Calculated properties

Q: What does ωB97X-D3(BJ) give for gaseous PH2Br⁺ (doublet, cation of: bromophosphine)?
A: The vibrational zero-point energy is 0.496 eV.